Simulation summary

bilayer of α-In2Se3-type Al2Te3 (fourfold side down) on α-In2Se3-type Al2Te3 (fourfold side up) in AcBbA AbBcA stacking, sites lettered from the bottom, anions in capitals
functional: rev-vdW-DF2
remark: not checked against measurements; sensitive to the choice of valence shells
E$_{rel}$ w.r.t. AcBbA BcCaB stacking: 87.68 meV per unit cell
perpendicular distance between facing atomic planes of neighbouring layers: 4.230 Å